DFT results

vdW-DF2 gives Ga8P4AsNSb2 (Cm) (remark: doubtful: it includes the strain energy of another functional's geometry) an energy of mixing from Ga4P2AsSb and Ga4P2NSb in the P3m1 structure of -2.887 meV/atom.